Calculated properties

Ba2Pd6GeAs [#166], neutral V_Ba, 30-atom cell, from the pure elements | DFT-PBEsol | E_form: 3.68 eV
LaY14Zr [#123], neutral La_Y (site 3 of 5), 32-atom cell, from the pure elements | DFT-r2SCAN | E_form: -0.02 eV
Au12Ag3Cu [P4/mmm], neutral Cu-on-Ag antisite (site 1 of 2), 32-atom cell, from the pure elements | DFT-PBEsol | E_form: 0.15 eV
Hf3PtS8, neutral V_Hf (site 1 of 2) in a sheet, 36-atom cell, from the pure elements | DFT-HSE06 | E_form: 7.96 eV
Li5NbO5 [#15], neutral Nb_Li (site 1 of 3), 44-atom cell, from the pure elements | MS1 (remark: doubtful: it includes the strain energy of another functional's geometry) | E_form: 3.84 eV
NbWMoS6 [#156], neutral S_i, 36-atom cell, from the pure elements | DFT (LDA) (remark: doubtful: it includes the strain energy of another functional's geometry) | E_form: 1.48 eV
Sc3InS [#221], neutral V_Sc, 40-atom cell, from the pure elements | DFT-r2SCAN (remark: doubtful) | E_form: 0.93 eV
Zr2Ni2Sn [#136], neutral V_Ni, 40-atom cell, from the pure elements | r²SCAN+rVV10 (remark: doubtful: it includes the strain energy of another functional's geometry) | E_form: 1.42 eV